* monoclinic Mg3ZnO4 [C2/m, no. 12]: GGA-PBE G_VRH 107.2 GPa, isotropic Young's modulus in the Voigt–Reuss–Hill (VRH) scheme 259.6 GPa
* zincblende CuCl: GFN1-xTB (tight binding) G_VRH 12.66 GPa, isotropic Young's modulus in the Voigt–Reuss–Hill (VRH) scheme 35.47 GPa, elastic constant C11 69.52 GPa, elastic constant C12 54.80 GPa, elastic constant C44 18.21 GPa [lab value: shear modulus = 8.9 GPa, Young's modulus = 24.8 GPa, C11 = 45.5 GPa (cubic), C12 = 36.3 GPa (sphalerite), C44 = 15.35 GPa (sphalerite)]
* monoclinic Zn4SSeTe2 [Pm, no. 6]: PET-OMat-S+D3(BJ) (machine-learned potential) G_VRH 22.47 GPa, isotropic Young's modulus in the Voigt–Reuss–Hill (VRH) scheme 59.14 GPa, Voigt-Reuss-Hill Poisson ratio ν_VRH 0.316, polycrystalline P-wave velocity 3.970 km/s, vt (polycrystal) 2.059 km/s, θD from the mean sound velocity 235.9 K
* CsCl-type RuSi [Pm-3m]: PET-OMAD-S (machine-learned potential) G_VRH 113.6 GPa, isotropic Young's modulus in the Voigt–Reuss–Hill (VRH) scheme 295.8 GPa, energy difference ΔE with respect to the P213 phase -13.34 meV per atom
* SiNbN2 [P3m1]: MACE-MPA-0 (machine-learned potential) G_VRH 101.6 GPa, isotropic Young's modulus in the Voigt–Reuss–Hill (VRH) scheme 265.9 GPa, elastic constant C11 403.0 GPa, elastic constant C12 191.2 GPa, elastic constant C13 139.3 GPa, elastic constant C33 351.1 GPa
* ferroelectric LiNbO3 [R3c, no. 161]: GGA-PBE G_VRH 56.79 GPa, isotropic Young's modulus in the Voigt–Reuss–Hill (VRH) scheme 144.2 GPa, elastic constant C11 185.1 GPa, elastic constant C12 58.05 GPa, elastic constant C13 60.19 GPa, elastic constant C33 216.1 GPa [lab value: shear modulus = 66.86 GPa (trigonal, single crystal, 298 K, Hill average of single-crystal constants, adiabatic, ultrasonic pulse), Young's modulus = 170 GPa, C11 = 203 GPa (trigonal, 298 K), C12 = 53 GPa (single crystal, constant field), C13 = 74.9 GPa (single crystal, congruent composition), C33 = 245 GPa (single crystal, constant field)]
* rhombohedral GeSi4 [R-3m, no. 166]: GGA-PBEsol G_VRH 59.86 GPa, isotropic Young's modulus in the Voigt–Reuss–Hill (VRH) scheme 146.6 GPa, elastic constant C11 176.5 GPa, elastic constant C12 49.97 GPa, elastic constant C13 40.51 GPa [lab value: Si0.8Ge0.2 (alloy, Fd-3m): Young's modulus = 141 GPa (polycrystal, n-type, spark plasma sintered, nanoindentation)]
* NaFeSn2O6 [C2/c]: MACE-MPA-0 (machine-learned potential) (remark: not the ground state) G_VRH 26.74 GPa, isotropic Young's modulus in the Voigt–Reuss–Hill (VRH) scheme 71.31 GPa, Voigt-Reuss-Hill Poisson ratio ν_VRH 0.333, polycrystalline P-wave velocity 4.738 km/s, vt (polycrystal) 2.369 km/s, θD from the mean sound velocity 325.5 K